1. BiSSbTe2 (space group R3m): PBE+D3(BJ) lowest zone-center optical phonon frequency (negative if imaginary) 47.11 cm-1